Simulation summary

GaAlNP (P3m1) by PET-OMAD-S+D3(BJ) (machine-learned potential) -> average volume per atom 14.6 Å^3/atom